DFT results

According to DFT-PBEsol, tantalum nitride [No. 187] (WC-type structure, under a constant hydrostatic tension of 2 GPa, in tension along [2-1-10], other stresses relaxed, stress and strain counted from the hydrostatic state) has a true stress σ at a tensile strain of 15% of 55.5 GPa, a true stress σ at a tensile strain of 17.5% of 59.6 GPa, a true stress σ at a tensile strain of 20% of 62.3 GPa, a true stress σ at a tensile strain of 22.5% of 63.8 GPa, a true stress σ at a tensile strain of 25% of 64.0 GPa and a true stress σ at a tensile strain of 27.5% of 63.3 GPa.
At the ωB97M-V/SMD//B3LYP-D4 level, the third transition state in the aqueous cleavage of the Ge-O bond of Ge(OH)3-OSi(OH)3 (a cluster model of SiGe's oxide) by acid hydrolysis with H3O⁺ (3 further explicit waters, etchant at 1 mol/L, associative path; at this point: Ge-O breaks and H transfer) shows a Wiberg bond order (WBO) of the germanium–oxygen bond to the leaving group of 0.17, a partial charge on the central Ge from IAO population analysis of 1.78 e and an intrinsic atomic orbital (IAO) charge of the departing oxygen of -0.85 e.
At the CCSD(T)//PBE0-D3(BJ) level, the gas-phase reaction Zr(nPr)4 → ZrH(nPr)3 + propene (remark: not checked against measurements) shows a ΔH_298K for the reaction of 111.2 kJ mol⁻¹.
At the r2SCAN-D4/SMD//B3LYP-D4 with no outer waters and a literature proton hydration energy level, the deprotonation of [MoO2(C6H7O7)(OH)] to [MoO2(C6H6O7)(OH)]⁻ and H⁺ in aqueous solution (ligand, in any protonation state: citrate) (remark: the same calculation in ωB97M-V/SMD missed its lab check; the method's mean absolute error on like measurements is 4.0 log units) shows a dissociation constant (pKa, 25 °C) of -4.0.
At the rev-vdW-DF2 level, the reaction SiHCl2* → SiCl2* + H* on Co/Si-terminated CoSi2(110) (remark: not checked against measurements) shows a reaction energy for separately adsorbed reactants and products of 0.01 eV.
According to r2SCAN+rVV10, an N atom (bonded to N) of intact adsorbed N2 on bare Rh(111) surface (coverage 1.01 per nm²) has a r(N-N) of 1.11 Å and a vertical distance above the highest heavy atom of the adsorbate-free surface of 3.2 Å.
According to PBE0-D3(BJ)//ωB97X-D3(BJ), the gas-phase dissociation MoO2Br → MoOBr + O (remark: not checked against measurements) has a D_0 of 6.02 eV.
According to optB88-vdW//r2SCAN+rVV10, the reaction Ru(EtCp)(dmpd) → Ru(EtCp)* + dmpd* (Ru(EtCp)(dmpd) = (2,4-dimethylpentadienyl)(ethylcyclopentadienyl)ruthenium) on bare TiN(100) (1.16 nm² cell) (remark: r2SCAN+rVV10 missed its lab check on barriers; a higher saddle may lie on the way; crowded by its periodic images) has an activation energy Ea referenced to the adsorbed state of 1.18 eV and an ETS relative to the separated reactants of -0.01 eV.